Calculated properties

When tetragonal CoPd₃ in P4/mmm, No. 123 (+2% biaxial strain in the (001) plane, other dimensions held) is calculated with PBEsol+DMFT, the calculated VBM–CBM gap is 0.00 eV.
When MnP-type NiSi in Pnma (+2% uniaxial strain along [100], other dimensions held) is calculated with HSE12, the calculated VBM–CBM gap is 0.00 eV. Experimentally, unstrained NiSi (Pnma) has a band gap of 0 eV (metallic, no gap).
We ran optB86b-vdW on monoclinic Zr₃C₂ in C2/m, No. 12 and found that its calculated VBM–CBM gap is 0.00 eV.
We ran HSEsol on trigonal KSi (potassium silicide) in P3m1, No. 156 and found that its calculated VBM–CBM gap is 0.00 eV.
We ran r2SCAN+rVV10 on RaPbSO6 in P312 and found that its calculated VBM–CBM gap is 1.78 eV.
When triclinic PdSe₂Br₆ in P1̄, No. 2 is calculated with GW (G0W0@r2SCAN), the calculated VBM–CBM gap is 2.45 eV.
We ran AM05 on monoclinic In₆SbAs₅ in Cm, No. 8 and found that its calculated VBM–CBM gap is 0.00 eV.
When HfSi2C3 in P3m1 is calculated with HSE12s, the calculated VBM–CBM gap is 1.66 eV.
We ran HSE12s on cubic PdGe (palladium monogermanide) in P2₁3, No. 198 (at 5 GPa) and found that its calculated VBM–CBM gap is 0.00 eV.
We ran GW (G0W0@r2SCAN) on tetragonal K₂MgCdSb₂ in P4̄m2, No. 115 and found that its calculated VBM–CBM gap is 1.29 eV.
We ran HSE03 on monoclinic K₆Hg₃O in C2/m, No. 12 and found that its calculated VBM–CBM gap is 0.00 eV.
We ran HISS+SOC on CsK2AsO4 in I-42m and found that its calculated VBM–CBM gap is 6.21 eV.